MoCo2Al in Fm-3m, (110) surface, 10.3 Å film / r²SCAN / magnetic moment 0.5 μB/atom
TiTaVNbO8 in Pmm2 / AM05 / magnetic moment 0.2 μB/atom
CsMnVCl6 in P312 / WC / magnetic moment 0.8 μB/atom
TiMn2Ga5 in I4/mmm / vdW-DF-C09 / magnetic moment 0.6 μB/atom